compound; case; theory; remark; result
Cu_4/Si(100)-p(2×2), clean, asymmetric dimers; most stable configuration found, no reaction with the surface; HSE06+D3(BJ)//r²SCAN+rVV10; "the same calculation in r2SCAN+rVV10 missed its lab check; the program warned about an electronic state"; "binding energy per atom against isolated adatoms (positive if bound) 0.36 eV; binding energy per atom against free atoms (positive if bound) 3.22 eV; energy to split into adsorbed clusters of 2 and 2 atoms 0.73 eV"
cluster of 3 Cu atoms on TiN(111) where the next N layer is replaced in full by NH; most stable configuration found, no reaction with the surface; r²SCAN+rVV10; "this method missed its lab check; an idealized termination"; "binding energy per atom against isolated adatoms (positive if bound) 0.34 eV; energy to detach one atom as an isolated adatom 0.93 eV; energy per atom relative to the bulk metal 1.71 eV; binding energy per atom against free atoms (positive if bound) 2.42 eV"
a 5-atom Au cluster on α-cristobalite SiO2(101) with 4.9 F per nm²; lowest form found, unreacted with the surface; PBEsol; "the same calculation in r2SCAN+rVV10 missed its lab check; the flat form isn't level"; "binding energy per atom against isolated adatoms (positive if bound) 1.88 eV; energy to detach one atom as an isolated adatom 2.42 eV; energy per atom relative to the bulk metal 1.74 eV; binding energy per atom against free atoms (positive if bound) 1.99 eV; energy to split into adsorbed clusters of 3 and 2 atoms 2.47 eV"
Pt6 cluster adsorbed on clean alpha-Al₂O₃(0001); most stable configuration found, no reaction with the surface; HSE06+D3(BJ)//r²SCAN+rVV10; "the same calculation in r2SCAN+rVV10 missed its lab check; the flat form may be barely stable, or a saddle; the flat form isn't level"; "binding energy per atom against isolated adatoms (positive if bound) 1.72 eV; binding energy per atom against free atoms (positive if bound) 3.96 eV; energy to split into adsorbed clusters of 4 and 2 atoms 2.87 eV"